formula	method	remark	per-path rate constant for hopping in the lowest-barrier direction at 25 °C [s⁻¹]	per-path rate constant for hopping in the lowest-barrier direction at 100 °C [s⁻¹]	per-path rate constant for hopping in the lowest-barrier direction at 250 °C [s⁻¹]	per-path rate constant for hopping in the lowest-barrier direction at 400 °C [s⁻¹]
Ru monomer on Ta(110) with a quarter of the first-layer atoms replaced by Ni	transition-state theory on PBEsol	not checked against measurements; the added element's arrangement is assumed	7.5e-08	0.00065	20	6300